Computed values

With r²SCAN+rVV10, we obtain for the (010) facet of orthorhombic Sc<sub>3</sub>Ir<sub>2</sub>Co in Cmmm (13.4-Å-thick slab) a magnetic moment of 0.12 μB per atom.
With N12, we obtain for RuNi2Pt2Pd in I-4m2 a magnetic moment of 0.00 μB per atom.
Calculations on the (100) surface of Pt2PdNi6 in P42/mnm (3.8 Å film) with optPBE-vdW yield a magnetic moment of 0.66 μB per atom.
Calculations on the (100) facet of monoclinic ordered Mn<sub>2</sub>Ga<sub>0.5</sub>Al<sub>2.5</sub> in C2/m (11.8-Å-thick slab) with TASK yield a magnetic moment of 1.42 μB per atom.